DFT (LDA) run on V2AlC MAX phase (P63/mmc), -0.5% (11-20) biaxial strain finished: density of states within about 0.2 eV of the Fermi level = 0.535 states/eV per atom, energy relative to the unstrained cell = 0.798 meV/atom, mean in-plane stress, positive in tension = -2.183 GPa
DFT-r2SCAN run on monoclinic Ru3Rh2Al5 (P2/m) finished: density of states within about 0.2 eV of the Fermi level = 0.514 states/eV per atom
PBEsol+SOC run on trigonal CoPdAg2In (P3m1), +1.6% (0001) biaxial strain finished: density of states within about 0.2 eV of the Fermi level = 1.036 states/eV per atom, largest spin moment on one atom = 1.881 μB, largest orbital moment on one atom, in size = 0.182 μB
BEEF-vdW run on orthorhombic BaYPd2Al4 (Amm2) finished: density of states within about 0.2 eV of the Fermi level = 0.576 states/eV per atom